DFT results

Calculations on Mn2C (manganese carbide) [No. 58] (under uniaxial strain of +0.8% in the [010] direction) with SCAN (remark: doubtful) yield a uniaxial stress σ (positive in tension) of 1.637 GPa.
Calculations on Ba4Hf3O10 (barium hafnium oxide) [No. 139] (under uniaxial strain of -3% in the [001] direction) with r²SCAN yield a uniaxial stress σ (positive in tension) of -7.838 GPa.
With rev-vdW-DF2, we obtain for Bi2SbTe3 [No. 164] (under uniaxial strain of -4.5% in the [0001] direction) a uniaxial stress σ (positive in tension) of -1.522 GPa.
Calculations on Pb3Sn3S4Se2 [No. 156] (under uniaxial strain of -3% in the [11-20] direction) with HSE06 yield a uniaxial stress σ (positive in tension) of -1.613 GPa.
With GGA-PBEsol, we obtain for GaIn3N2Sb2 [Pm] (+2.4% uniaxial strain along [001], other dimensions held) a uniaxial stress σ (positive in tension) of 1.889 GPa.
With mBEEF, we obtain for KC2N2I [C2/m] (+1% uniaxial strain along [010]) a uniaxial stress σ (positive in tension) of 0.081 GPa.
With HSE06, we obtain for La2Pd4GaAl3 [P-4m2] (-3.6% uniaxial strain along [001]) a uniaxial stress σ (positive in tension) of -3.161 GPa.
Calculations on intermetallic CuInSn6 [No. 148] (under uniaxial strain of -3.6% in the [1-100] direction) with LDA yield a uniaxial stress σ (positive in tension) of 1.110 GPa.
With CHGNet 0.3.0+D3(BJ) (machine-learned potential), we obtain for RbIBr2 [No. 166] (under uniaxial strain of +2.4% in the [0001] direction) a uniaxial stress σ (positive in tension) of 0.092 GPa.
With r2SCAN+D3(BJ), we obtain for C10H18Br2N4S2Sn [No. 2] (under uniaxial strain of -1.2% in the [010] direction) a uniaxial stress σ (positive in tension) of -0.278 GPa.
With HSE06+D3, we obtain for POI3 [No. 31] (under uniaxial strain of +0.5% in the [001] direction) a uniaxial stress σ (positive in tension) of 0.047 GPa.
With rev-vdW-DF2, we obtain for TiTeSe2 [No. 6] (uniaxially strained by +3.6% along [100], zero transverse strain) a uniaxial stress σ (positive in tension) of 3.250 GPa.
With GGA-PBEsol, we obtain for La2NiO4 [I4/mmm] (+3% uniaxial strain along [001]) (remark: not the ground state; doubtful) a uniaxial stress σ (positive in tension) of 3.986 GPa.
Calculations on CdI2-type VTe2 (under uniaxial strain of -0.5% in the [0001] direction) with rev-vdW-DF2 yield a uniaxial stress σ (positive in tension) of -0.126 GPa.
Calculations on Lu3ScSb4 (lutetium scandium antimonide) [No. 221] (under uniaxial strain of +1.5% in the [111] direction) with r²SCAN yield a uniaxial stress σ (positive in tension) of 0.752 GPa.
With GGA-PBEsol, we obtain for La3TiSb5 (lanthanum titanium antimonide) [No. 193] (under uniaxial strain of -2% in the [11-20] direction) a uniaxial stress σ (positive in tension) of -2.014 GPa.